Simulation summary

Formula & Space group & Functional & Remark & Result \\
\hline
NbMoSe2Te2 & P-6m2 & PBE+D3(BJ) & - & elastic stiffness constant C$_{44}$ 23.96 GPa; ν$_{H}$ 0.241 \\
GeSi$_{13}$ & R3m, #160 & SevenNet-0 (machine-learned potential) & - & elastic stiffness constant C$_{44}$ 43.95 GPa \\
rhombohedral elemental phosphorus & - & r2SCAN+D3(BJ) & doubtful: differences from other cells or methods may come from unequal k-meshes, smearings or other settings & elastic stiffness constant C$_{44}$ 106.3 GPa \\
yttrium scandium nitride (YSc$_{7}$N$_{8}$) & R$\bar{3}$m, #166 & MACE-MPA-0 (machine-learned potential) & - & elastic stiffness constant C$_{44}$ 149.6 GPa; ν$_{H}$ 0.170 \\
gallium aluminum indium nitride (Ga$_{3}$AlIn$_{2}$N$_{6}$) & P31m, #157 & PET-MAD-S 1.6 (machine-learned potential) & - & elastic stiffness constant C$_{44}$ 78.62 GPa; ν$_{H}$ 0.278; hardness (Vickers, empirical estimate) 13.63 GPa; polycrystalline longitudinal sound velocity 6.942 km/s; polycrystalline shear wave velocity 3.850 km/s; θ$_{D}$ from elastic constants 550.3 K \\
Cd$_{2}$AsCl & P3m1, #156 & DFT-PBEsol & doubtful & elastic stiffness constant C$_{44}$ 6.58 GPa; ν$_{H}$ 0.400; polycrystalline longitudinal sound velocity 2.930 km/s; polycrystalline shear wave velocity 1.194 km/s; θ$_{D}$ from elastic constants 131.4 K \\
CsRbCl2 & P4/mmm & PET-OMat-S (machine-learned potential) & - & elastic stiffness constant C$_{44}$ 4.54 GPa; ν$_{H}$ 0.284; polycrystalline longitudinal sound velocity 2.771 km/s; polycrystalline shear wave velocity 1.522 km/s; θ$_{D}$ from elastic constants 146.1 K \\
Cd4Hg2S3Se3 & P3m1 & PET-OMat-S (machine-learned potential) & - & elastic stiffness constant C$_{44}$ 13.31 GPa; ν$_{H}$ 0.350 \\
ordered AgBiSe$_{0.5}$S$_{1.5}$ & R$\bar{3}$m, #166 & PET-OMat-S (machine-learned potential) & - & elastic stiffness constant C$_{44}$ 9.64 GPa; maximum zone-centre vibrational frequency of the computational cell 223.3 cm-1; ν$_{H}$ 0.382; polycrystalline longitudinal sound velocity 3.252 km/s; polycrystalline shear wave velocity 1.422 km/s; θ$_{D}$ from elastic constants 167.4 K \\
ordered Ga$_{0.8}$Al$_{0.2}$P$_{0.8}$As$_{0.2}$ & R3m, #160 & SevenNet-l3i5 (machine-learned potential) & - & elastic stiffness constant C$_{44}$ 32.85 GPa; ν$_{H}$ 0.276; hardness (Vickers, empirical estimate) 5.694 GPa; polycrystalline longitudinal sound velocity 5.564 km/s; polycrystalline shear wave velocity 3.097 km/s; θ$_{D}$ from elastic constants 370.3 K \\
ordered Al$_{2.5}$Ga$_{0.5}$N$_{2}$P & P31m, #157 & PET-OMat-S (machine-learned potential) & - & elastic stiffness constant C$_{44}$ 67.16 GPa; maximum zone-centre vibrational frequency of the computational cell 718.1 cm-1; ν$_{H}$ 0.255; hardness (Vickers, empirical estimate) 11.51 GPa; polycrystalline longitudinal sound velocity 8.447 km/s; polycrystalline shear wave velocity 4.843 km/s \\
Zn$_{2}$MgSiO$_{5}$ & P4/nmm, #129 & rigid-ion Morse (force field) & - & elastic stiffness constant C$_{44}$ 95.40 GPa; maximum zone-centre vibrational frequency of the computational cell 974.4 cm-1; ν$_{H}$ 0.291; polycrystalline longitudinal sound velocity 7.388 km/s; polycrystalline shear wave velocity 4.013 km/s; θ$_{D}$ from elastic constants 608.8 K \\